Calculated properties

crystal & space group & system & method & remark & result \\
\hline
TaNbO5 (tantalum niobium oxide) & Pmn2_1, #31 & uniaxial strain ∥ [001]: -1.5% & PBEsol & - & energy difference ΔE with respect to the unstrained lattice 2.232 meV atom⁻¹; longitudinal stress in uniaxial tension (+) or compression (−) -3.340 GPa \\
ZnS (zinc monosulfide) & P6_3mc, #186 & under biaxial strain of -0.8% in the (11-20) plane & PBEsol & - & energy difference ΔE with respect to the unstrained lattice 1.311 meV atom⁻¹; average in-plane normal stress (+ tensile, − compressive) -1.129 GPa \\
GeSi6C7 & I-4m2 & -3% biaxial strain in the (100) plane, other dimensions held & PBE & - & energy difference ΔE with respect to the unstrained lattice 35.78 meV atom⁻¹; average in-plane normal stress (+ tensile, − compressive) -18.62 GPa \\
Ru-Rh compound Ru9Rh & P-6m2, #187 & +2.4% (0001) biaxial strain, out-of-plane dimension fixed & GFN1-xTB (tight binding) & - & energy difference ΔE with respect to the unstrained lattice 23.98 meV atom⁻¹; average in-plane normal stress (+ tensile, − compressive) 10.04 GPa \\
InGa3Al2N6 (indium gallium aluminum nitride) & P3m1, #156 & under biaxial strain of +2.4% in the (0001) plane & PET-MAD-S 1.6 (machine-learned potential) & - & energy difference ΔE with respect to the unstrained lattice 15.75 meV atom⁻¹; average in-plane normal stress (+ tensile, − compressive) 8.663 GPa \\
GeScBiTe4 & I-4m2 & +2% uniaxial strain along [001] & PBEsol & - & energy difference ΔE with respect to the unstrained lattice 3.923 meV atom⁻¹; longitudinal stress in uniaxial tension (+) or compression (−) 1.946 GPa \\
zinc-blende GaN & F-43m & +3% biaxial strain in the (001) plane & GFN1-xTB (tight binding) & - & energy difference ΔE with respect to the unstrained lattice 10.41 meV atom⁻¹; average in-plane normal stress (+ tensile, − compressive) 4.192 GPa \\
LiLaTiO4 (lithium lanthanum titanium oxide) & P4/nmm, #129 & -2.25% (001) biaxial strain, out-of-plane dimension fixed & PET-OMAD-S (machine-learned potential) & doubtful: it relaxed to a cell whose proportions differ from the given one's by over 8% & energy difference ΔE with respect to the unstrained lattice 11.26 meV atom⁻¹; average in-plane normal stress (+ tensile, − compressive) -7.884 GPa \\
BaPbZr2O6 (barium lead zirconium oxide) & P4/mmm, #123 & uniaxial strain ∥ [001]: +1.6% & PBEsol & - & energy difference ΔE with respect to the unstrained lattice 3.054 meV atom⁻¹; longitudinal stress in uniaxial tension (+) or compression (−) 4.220 GPa \\
wurtzite indium monoarsenide & P6_3mc, #186 & under biaxial strain of -0.5% in the (11-20) plane & PET-OMat-S (machine-learned potential) & - & energy difference ΔE with respect to the unstrained lattice 0.388 meV atom⁻¹; average in-plane normal stress (+ tensile, − compressive) -0.443 GPa \\
Ge2Sb2Te5 (GST225) & Cm, #8 & under biaxial strain of -1% in the (001) plane & MACE-MPA-0 (machine-learned potential) & - & energy difference ΔE with respect to the unstrained lattice 1.417 meV atom⁻¹; average in-plane normal stress (+ tensile, − compressive) -0.704 GPa \\
InCu3O2 (indium copper oxide) & P2, #3 & under biaxial strain of +1.2% in the (001) plane & PET-MAD-S 1.6 (machine-learned potential) & - & energy difference ΔE with respect to the unstrained lattice 0.606 meV atom⁻¹; average in-plane normal stress (+ tensile, − compressive) 0.491 GPa \\